TiCuGe [Pnma], (210)-oriented surface, slab: large by BEEF-vdW, on RPBE's structures => adsorption energy ΔE_H calculated with the BEEF-vdW functional -0.36 eV
Co2NiGe3 [Pnma], (011)-oriented surface, slab: large by BEEF-vdW, on RPBE's structures (remark: relaxed again to a b axis 7% longer than its try's) => adsorption energy ΔE_H calculated with the BEEF-vdW functional -0.24 eV, adsorption energy ΔE_Cl calculated with the BEEF-vdW functional -0.97 eV, hydrogen adsorption energy minus chlorine adsorption energy with the BEEF-vdW functional 0.72 eV
B2 RuGa, (110)-oriented surface, slab: large by BEEF-vdW, on RPBE's structures => adsorption energy ΔE_H calculated with the BEEF-vdW functional -0.23 eV
Ca2RhCu3 [R-3m], (10-11)-oriented surface by BEEF-vdW, on RPBE's structures => adsorption energy ΔE_H calculated with the BEEF-vdW functional -0.38 eV, adsorption energy ΔE_ads of CO calculated with the BEEF-vdW functional -1.65 eV, hydrogen adsorption energy minus CO adsorption energy calculated with the BEEF-vdW functional 1.27 eV
MoGeSb [P4/nmm], (001)-oriented surface by BEEF-vdW, on RPBE's structures => adsorption energy ΔE_H calculated with the BEEF-vdW functional -0.01 eV, adsorption energy ΔE_ads of CH3 calculated with the BEEF-vdW functional 0.83 eV, hydrogen adsorption energy minus CH3 adsorption energy calculated with the BEEF-vdW functional -0.85 eV
dinickel boride [I4/mcm], (211)-oriented surface, slab: large by BEEF-vdW, on RPBE's structures => adsorption energy ΔE_H calculated with the BEEF-vdW functional -0.38 eV
BaPtSb [P213], (210)-oriented surface, slab: large by BEEF-vdW, on RPBE's structures => adsorption energy ΔE_H calculated with the BEEF-vdW functional -0.05 eV, adsorption energy ΔE_ads of CO calculated with the BEEF-vdW functional -0.73 eV, hydrogen adsorption energy minus CO adsorption energy calculated with the BEEF-vdW functional 0.69 eV
Mg2Hf2C [P-3m1], (0001)-oriented surface, slab: large by BEEF-vdW, on RPBE's structures => adsorption energy ΔE_H calculated with the BEEF-vdW functional -0.39 eV
Ni7PdSi8 [P-1], (-111)-oriented surface by BEEF-vdW, on RPBE's structures => adsorption energy ΔE_H calculated with the BEEF-vdW functional -0.49 eV, adsorption energy ΔE_S calculated with the BEEF-vdW functional -1.61 eV, hydrogen adsorption energy minus sulfur adsorption energy with the BEEF-vdW functional 1.12 eV
Ru4AlGe3 [Pmmm], (100) surface by BEEF-vdW, on RPBE's structures => adsorption energy ΔE_H calculated with the BEEF-vdW functional -0.12 eV, adsorption energy ΔE_S calculated with the BEEF-vdW functional -0.93 eV, hydrogen adsorption energy minus sulfur adsorption energy with the BEEF-vdW functional 0.80 eV
ScHf3N4 [Pm-3m], (100) surface, slab: large by BEEF-vdW, on RPBE's structures => adsorption energy ΔE_H calculated with the BEEF-vdW functional -0.54 eV
Zr5Al3N [P63/mcm], (10-10)-oriented surface by BEEF-vdW, on RPBE's structures => adsorption energy ΔE_H calculated with the BEEF-vdW functional -0.73 eV
Sr3Ir8Ge7Si [P4mm], (001)-oriented surface by BEEF-vdW, on RPBE's structures => adsorption energy ΔE_H calculated with the BEEF-vdW functional 0.30 eV, adsorption energy ΔE_ads of CO calculated with the BEEF-vdW functional -0.07 eV, hydrogen adsorption energy minus CO adsorption energy calculated with the BEEF-vdW functional 0.37 eV
MnCu3As2 [P4mm], (001)-oriented surface, slab: large by BEEF-vdW, on RPBE's structures => adsorption energy ΔE_H calculated with the BEEF-vdW functional 0.38 eV, adsorption energy ΔE_ads of CO calculated with the BEEF-vdW functional -0.61 eV, hydrogen adsorption energy minus CO adsorption energy calculated with the BEEF-vdW functional 0.99 eV
Ti2ZnN [Cmcm], (010) surface by BEEF-vdW, on RPBE's structures => adsorption energy ΔE_H calculated with the BEEF-vdW functional -0.48 eV
Tl3Ni6S8 [Amm2], (001) surface, slab: large by BEEF-vdW, on RPBE's structures (remark: relaxed again to a c axis 17% longer than its try's) => adsorption energy ΔE_H calculated with the BEEF-vdW functional 0.21 eV, adsorption energy ΔE_ads of CO calculated with the BEEF-vdW functional -0.07 eV, hydrogen adsorption energy minus CO adsorption energy calculated with the BEEF-vdW functional 0.28 eV